Formula; Case; Functional; Remark; Result
amorphous HfO₂ with 6.7 OH/nm²; "reaction O-H* + GaCl3 → O-GaCl2* + HCl at a full inhibitor layer of aniline (bound by aniline + OH* → C6H6N* + H2O; 4.2 per nm²), less one molecule per cell,, A = 1.19 nm², P = 10 Pa"; transition-state theory on rev-vdW-DF2//r2SCAN+rVV10; "not checked against measurements; one patch of a glass that a learned potential made; with estimated vibrations"; "Arrhenius activation energy of the reaction from the adsorbed state at 250 °C 0.71 eV; log10 of the rate constant from the adsorbed state in s⁻¹ at 250 °C 6.3; log10 of the reverse rate constant in s⁻¹ at 250 °C 8.4; log10 of the reactive sticking coefficient at 250 °C -2.0"
TiN (100), bare; "Mo(CO)6 adsorbed on a full inhibitor layer of 1-hexyne (bound by BuCCH → C6H9* + ½ H2; 5.6 per nm²), less one molecule per cell,, 1.78 nm² of surface per supercell"; r2SCAN+rVV10; not checked against measurements; molecular adsorption energy (negative if bound) -0.63 eV
methylated amorphous SiO₂ with 2.8 Si-CH₃/nm² and 1.4 OH/nm² (model of SiOCH); "reaction [C2H3O2]* + Ru(acac)2(CO)2 → [C2H3O2]Ru(acac)2(CO)* + CO (Ru(acac)2(CO)2 = bis(acetylacetonato)dicarbonylruthenium) at a full inhibitor layer of acetic acid (bound by AcOH + OH* → C2H3O2* + H2O; 0.7 per nm²), A = 1.45 nm², P = 10 Pa"; transition-state theory on ωB97M-V//r2SCAN+rVV10; "not checked against measurements; crowded by its periodic images; one patch of a glass that a learned potential made; the slab may have a lower form; with estimated vibrations"; log10 of the rate constant from the adsorbed state in s⁻¹ at 250 °C -11.9
bare Ru(0001); "reaction Ru(tmm)(CO)3 → C7H5O3Ru* + H* (by C-H scission; Ru(tmm)(CO)3 = tricarbonyl(trimethylenemethane)ruthenium) at a full inhibitor layer of phenol (bound by phenol → C6H5O* + ½ H2; 2.5 per nm²), 1.57 nm² cell, gas at 10 Pa"; transition-state theory on rev-vdW-DF2//r2SCAN+rVV10; "not checked against measurements; assumes that the H is carried off; with estimated vibrations"; "log10(r_net / s⁻¹) per site at 150 °C, competing reactions neglected -21.2; log10(r_net / s⁻¹) per site at 250 °C, competing reactions neglected -17.4; log10(r_net / s⁻¹) per site at 350 °C, competing reactions neglected -14.8"
clean W(110) surface; "reaction [C4H9S]* + HfCp(NMe2)3 → NMe2* + [C4H9S]Hf(C5H5)(NMe2)2 (HfCp(NMe2)3 = (cyclopentadienyl)tris(dimethylamido)hafnium) at a full inhibitor layer of butanethiol (bound by BuSH → C4H9S* + ½ H2; 6.1 per nm²), A = 1.48 nm², P = 10 Pa"; transition-state theory on rev-vdW-DF2//r2SCAN+rVV10; "not checked against measurements; an inhibitor lifts off the surface, over an unknown barrier; from a constrained structure, not a true saddle; with estimated vibrations"; log10 of the rate constant from the adsorbed state in s⁻¹ at 250 °C -76.2